First-principles data

With DFT-r2SCAN, we obtain for ordered Ag2In0.5Ga0.5 (space group #63) a mean Bader basin volume (Ag) of 18.2 Å³, a mean Bader basin volume (In) of 19.1 Å³ and a mean Bader basin volume (Ga) of 16.5 Å³.
Calculations on C4H7N8NaO3 (space group #2) with r2SCAN+rVV10 yield a mean Bader basin volume (Na) of 8.4 Å³, a mean Bader basin volume (C) of 7.3 Å³, a mean Bader basin volume (O) of 18.8 Å³, a mean Bader basin volume (N) of 13.2 Å³ and a mean Bader basin volume (H) of 2.2 Å³.
With DFT-r2SCAN, we obtain for Zn2Rh9Fe (space group #123) a mean Bader basin volume (Fe) of 9.8 Å³, a mean Bader basin volume (Rh) of 14.8 Å³ and a mean Bader basin volume (Zn) of 10.2 Å³.
Calculations on RuLa (space group #62) with DFT-r2SCAN yield a mean Bader basin volume (La) of 24.7 Å³ and a mean Bader basin volume (Ru) of 26.6 Å³.
Calculations on BaNi4Bi12 (space group Im-3) with r2SCAN+rVV10 yield a mean Bader basin volume (Ba) of 26.5 Å³, a mean Bader basin volume (Ni) of 15.2 Å³ and a mean Bader basin volume (Bi) of 30.2 Å³.
With DFT-r2SCAN, we obtain for CaBi2Al2O7 (space group R32) a mean Bader basin volume (Ca) of 13.0 Å³, a mean Bader basin volume (Al) of 3.5 Å³, a mean Bader basin volume (Bi) of 23.1 Å³ and a mean Bader basin volume (O) of 17.3 Å³.
Calculations on C12H10O4PbS2 (space group #15) with r2SCAN+rVV10 yield a mean Bader basin volume (Pb) of 24.7 Å³, a mean Bader basin volume (H) of 6.0 Å³, a mean Bader basin volume (C) of 9.8 Å³, a mean Bader basin volume (O) of 15.2 Å³ and a mean Bader basin volume (S) of 28.3 Å³.
With DFT-r2SCAN, we obtain for ordered Ba0.5Ca0.5Al (space group #63) a mean Bader basin volume (Ba) of 40.6 Å³, a mean Bader basin volume (Ca) of 40.4 Å³ and a mean Bader basin volume (Al) of 34.3 Å³.
Calculations on Ru3Mn2V (space group #123) with DFT-r2SCAN yield a mean Bader basin volume (V) of 9.0 Å³, a mean Bader basin volume (Mn) of 10.3 Å³ and a mean Bader basin volume (Ru) of 17.1 Å³.
With DFT-r2SCAN, we obtain for Ni3Fe4V (space group #71) a mean Bader basin volume (V) of 9.5 Å³, a mean Bader basin volume (Fe) of 11.5 Å³ and a mean Bader basin volume (Ni) of 12.3 Å³.
With DFT-r2SCAN, we obtain for zinc monoarsenide (space group #2) a mean Bader basin volume (Zn) of 15.8 Å³ and a mean Bader basin volume (As) of 25.8 Å³.
With r2SCAN+U, we obtain for Np3CdK4O12 (space group #229) a mean Bader basin volume (K) of 18.2 Å³, a mean Bader basin volume (Cd) of 14.7 Å³, a mean Bader basin volume (Np) of 13.8 Å³ and a mean Bader basin volume (O) of 14.9 Å³.
With r2SCAN+rVV10, we obtain for NiCaBa (space group #12) a mean Bader basin volume (Ba) of 38.2 Å³, a mean Bader basin volume (Ca) of 35.3 Å³ and a mean Bader basin volume (Ni) of 30.3 Å³.
With DFT-r2SCAN, we obtain for PtY2 (space group #36) a mean Bader basin volume (Y) of 20.3 Å³ and a mean Bader basin volume (Pt) of 38.2 Å³.
Calculations on ZnSrBaAs2 (space group #36) with r2SCAN+rVV10 yield a mean Bader basin volume (Ba) of 30.1 Å³, a mean Bader basin volume (Sr) of 19.0 Å³, a mean Bader basin volume (Zn) of 17.7 Å³ and a mean Bader basin volume (As) of 37.6 Å³.
Calculations on barium thiosilicate (space group #62) with r2SCAN+rVV10 yield a mean Bader basin volume (Ba) of 26.6 Å³, a mean Bader basin volume (Si) of 5.3 Å³ and a mean Bader basin volume (S) of 30.7 Å³.
With DFT-r2SCAN, we obtain for Cu2Pd5Sc (space group #55) a mean Bader basin volume (Sc) of 9.5 Å³, a mean Bader basin volume (Pd) of 16.6 Å³ and a mean Bader basin volume (Cu) of 12.1 Å³.
With DFT-r2SCAN, we obtain for InRh5La2B2 (space group #127) a mean Bader basin volume (La) of 18.0 Å³, a mean Bader basin volume (Rh) of 17.5 Å³, a mean Bader basin volume (In) of 18.6 Å³ and a mean Bader basin volume (B) of 8.2 Å³.
With DFT-r2SCAN, we obtain for PdMgBaGe2 (space group #119) a mean Bader basin volume (Ba) of 25.7 Å³, a mean Bader basin volume (Mg) of 6.8 Å³, a mean Bader basin volume (Pd) of 24.4 Å³ and a mean Bader basin volume (Ge) of 27.6 Å³.
Calculations on VPd2Te3 (space group #11) with r2SCAN+rVV10 yield a mean Bader basin volume (Pd) of 18.7 Å³, a mean Bader basin volume (V) of 11.2 Å³ and a mean Bader basin volume (Te) of 31.3 Å³.
With r2SCAN+U, we obtain for TiBe2CsF8 (space group #2) a mean Bader basin volume (Cs) of 37.3 Å³, a mean Bader basin volume (Be) of 1.3 Å³, a mean Bader basin volume (Ti) of 8.0 Å³ and a mean Bader basin volume (F) of 16.1 Å³.
Calculations on InBa2SbSe5 (space group #36) with r2SCAN+rVV10 yield a mean Bader basin volume (Ba) of 27.0 Å³, a mean Bader basin volume (In) of 20.2 Å³, a mean Bader basin volume (Sb) of 22.9 Å³ and a mean Bader basin volume (Se) of 34.4 Å³.
With DFT-r2SCAN, we obtain for GaNi6Mg5 (space group #71) a mean Bader basin volume (Mg) of 5.3 Å³, a mean Bader basin volume (Ni) of 20.0 Å³ and a mean Bader basin volume (Ga) of 14.0 Å³.
Calculations on InZn4Ba5 (space group #123) with DFT-r2SCAN yield a mean Bader basin volume (Ba) of 31.3 Å³, a mean Bader basin volume (Zn) of 36.8 Å³ and a mean Bader basin volume (In) of 44.6 Å³.
With DFT-r2SCAN, we obtain for Pd4Sr4Si (space group #86) a mean Bader basin volume (Sr) of 21.8 Å³, a mean Bader basin volume (Pd) of 34.1 Å³ and a mean Bader basin volume (Si) of 16.8 Å³.
Calculations on WBaN3 (space group #1) with DFT-r2SCAN yield a mean Bader basin volume (Ba) of 22.9 Å³, a mean Bader basin volume (W) of 11.8 Å³ and a mean Bader basin volume (N) of 14.4 Å³.
Calculations on C2H18MnN2O12S2 (space group #2) with r2SCAN+U+rVV10 yield a mean Bader basin volume (N) of 12.7 Å³, a mean Bader basin volume (H) of 2.8 Å³, a mean Bader basin volume (Mn) of 10.2 Å³, a mean Bader basin volume (C) of 7.8 Å³, a mean Bader basin volume (S) of 3.6 Å³ and a mean Bader basin volume (O) of 16.7 Å³.
With DFT-r2SCAN, we obtain for CuY2P (space group #38) a mean Bader basin volume (Y) of 16.9 Å³, a mean Bader basin volume (Cu) of 23.3 Å³ and a mean Bader basin volume (P) of 26.6 Å³.
Calculations on Nb5Mo4Mn (space group P4/mmm) with DFT-r2SCAN yield a mean Bader basin volume (Nb) of 15.3 Å³, a mean Bader basin volume (Mo) of 18.2 Å³ and a mean Bader basin volume (Mn) of 15.2 Å³.
Calculations on Ga2Ho3 (space group #140) with DFT-r2SCAN yield a mean Bader basin volume (Ho) of 19.4 Å³ and a mean Bader basin volume (Ga) of 31.8 Å³.
Calculations on PtRh2V3 (space group #74) with DFT-r2SCAN yield a mean Bader basin volume (V) of 9.8 Å³, a mean Bader basin volume (Rh) of 16.9 Å³ and a mean Bader basin volume (Pt) of 18.9 Å³.
With r2SCAN+rVV10, we obtain for C8H16Cu4I4S4 (space group #85) a mean Bader basin volume (Cu) of 13.7 Å³, a mean Bader basin volume (C) of 8.7 Å³, a mean Bader basin volume (H) of 6.1 Å³, a mean Bader basin volume (S) of 21.9 Å³ and a mean Bader basin volume (I) of 45.6 Å³.